HSE06 hybrid DFT gives NiCdLa4O4 (Cmmm) a volume of 21.9 Å³/atom.